When the (100) surface of Mg17Zn12 in I-43m is calculated with r2SCAN, the surface energy is 0.8 J/m2.

We ran HSE06 on GeV2O7 in C2/m and found that its calculated least direct gap is 1.65 eV and its calculated band gap with spin-orbit coupling is 1.48 eV.

We ran r2SCAN on monoclinic BiAuCa2 in #11 and found that its bulk modulus is 44 GPa.

When hexagonal CuKSe in #194 is calculated with HSE06, the calculated least direct gap is 1.42 eV and the calculated band gap with spin-orbit coupling is 1.38 eV.

We ran r2SCAN on orthorhombic Ga4NbZr in #47 and found that its bulk modulus is 123 GPa.

We ran r2SCAN+U on orthorhombic IrPtNi2O8 in #65 and found that its bulk modulus is 184 GPa.

When NiGaSi in Pnma is calculated with r2SCAN, the formation energy is -0.3 eV/atom.

When orthorhombic RuMo15W16 in #71 is calculated with r2SCAN, the volume is 16 Å³/atom.

We ran r2SCAN+U on cubic Cr5O12 in #198 and found that its largest atomic moment is 2.28 μB, its magnetisation is 0.00 T and its lead of parallel spins over the best other order is -12 meV per magnetic atom.

When a rhombohedral GeOs4Te7(10-11) slab in #146 (slab: large) is calculated with learned potential, on a structure that it relaxed and DFT didn't, the adsorption energy of H by a learned potential, on a structure that it relaxed and DFT didn't is -0.38 eV, the adsorption energy of O by a learned potential, on a structure that it relaxed and DFT didn't is 0.94 eV and the adsorption energy of H less that of O by a learned potential, on a structure that it relaxed and DFT didn't is -1.32 eV.

When a monoclinic In2Ni2La(310) slab in #12 (spin polarisation off) is calculated with PBEsol, the surface energy is 1.0 J/m2.

When H at an interstitial site in trigonal In4MgPbTe4I4 in #156 is calculated with the study of a defect (r2SCAN+rVV10, against HSE06's band edges), the defect's formation energy in mid-gap, under the growth that favours it is 1.53 eV.

When an orthorhombic Al10Cu2La(012) slab in #69 is calculated with r2SCAN, the surface energy is 1.0 J/m2.

We ran r2SCAN+rVV10 on BaPbZr2S6 in P21/m and found that its calculated least direct gap is 1.18 eV.

When rhombohedral La4Si2TeS in #166 is calculated with r2SCAN+rVV10, the volume is 30 Å³/atom.

When MgIn4Te4 in P-3m1 is calculated with r2SCAN+rVV10, the net magnetic moment is 0.0 μB/atom.

When H at an interstitial site in rhombohedral Ge3Ir2Te3 in #148 is calculated with r2SCAN, the volume that one added H atom takes up is 5.7 Å³ and the change of the cell's net moment with one H atom added is 0.00 μB.

We ran r2SCAN+rVV10 on monoclinic Al2GeSiS6 in #9 and found that its bulk modulus is 24 GPa.

When monoclinic In4Rh5Sc in #12 is calculated with r2SCAN, the net magnetic moment is 0.0 μB/atom.

When the (101) surface of Ba3TiO5 in P4/ncc is calculated with r2SCAN, the ionization energy is 4.2 eV.

When Cu3AsTe4 in I-42m is calculated with r2SCAN, the net magnetic moment is 0.0 μB/atom.

When an orthorhombic Ta2Sc5N8(130) slab in #63 is calculated with r2SCAN, the surface energy is 1.5 J/m2.

When trigonal Au2La8CsGe2As5Te2 in #164 is calculated with r2SCAN+rVV10, the density is 6.53 g/cm³, the energy above competing phases is 86 meV/atom, the cohesive energy is 5.01 eV/atom and the states at Fermi level is 0.19 per eV per atom.

We ran r2SCAN+U on a neutral Ni vacancy in LiBiNi30O32 in P4/mmm (Ni-rich) and found that its formation energy is 1.4 eV.